Computed values

Task: estimate the DFT-PBEsol result for W3NbTa2 (space group P4/mmm).
Answer: mean density of states in a window of roughly ±0.4 eV centred on EF 0.722 states/eV per atom and Γ-point frequency of the computational cell's topmost phonon branch 247.8 cm-1

Task: estimate the optB88-vdW result for GaZn3Hf2 (space group Pmm2).
Answer: mean density of states in a window of roughly ±0.2 eV centred on EF 0.469 states/eV per atom

Q: What does DFT-HSE06 give for MgCdTeS (space group Pm) (+1.8% shear strain between [001] and [010])?
A: The min. optical phonon freq. at Γ (imag. as negative) is 28.84 cm-1.

Task: estimate the BEEF-vdW result for 1T-tin(IV) sulfide ((10-10) biaxial strain, ε∥ = +1.6%, ε⊥ = 0).
Answer: elastic strain energy 2.487 meV/atom and average in-plane stress (tensile positive) 0.995 GPa